Computed values

| Formula | Space group | System | Theory | Remark | ΔEc relative to CdTe (HSE06, most stable surface) [eV] | HSE06 valence band offset (hole barrier) from CdTe at the most stable surface [eV] | Minimum band offset relative to CdTe (HSE06) [eV] |
|---|---|---|---|---|---|---|---|
| FHMg5O5(0001) surface | No. 164 | against: CdTe | band alignment (HSE06, as a correction to r²SCAN+rVV10) | - | -2.83 | 4.18 | -2.83 |
| GeO6Si2(001) surface | No. 5 | against: CdTe | band alignment (HSE06, as a correction to r²SCAN+rVV10) | - | 1.22 | 4.01 | 1.22 |
| Ca4F30MgSn5(-211) surface | No. 2 | against: CdTe | band alignment (HSE06, as a correction to r²SCAN+rVV10) | - | 0.39 | 5.71 | 0.39 |
| Bi2Na2O10Ti3(010) surface | No. 7 | against: CdTe | band alignment (HSE06, as a correction to r²SCAN+rVV10) | a learned potential puts a cut that couldn't be used 0.40 J/m² lower | 1.52 | 0.93 | 0.93 |
| K3Mn2H2Cl5 | Immm | (001) surface, against: CdTe | band alignment (HSE06, as a correction to r²SCAN+rVV10) | - | 3.80 | -1.00 | -1.00 |
| FHMg10O11Zn(0001) surface | No. 166 | against: CdTe | band alignment (HSE06, as a correction to r²SCAN+rVV10) | - | 0.68 | 2.86 | 0.68 |